First-principles data

Sn diffusion along the coincidence interface of Ir(111) with Ti-terminated TiN(111), matched at 16:13 surface cells, rotated by 13.9°, TiN strained by 0.8% and 0.8%
functional: DFT (PBEsol)
remark: the same calculation in r2SCAN missed its lab check; an idealized interface
substitutional tin energy relative to the most stable tin state there: 0.00 eV